Computed values

* PdNiZn2 (Pmmm), (110) facet, 4.3 Å film: PBE work function 4.50 eV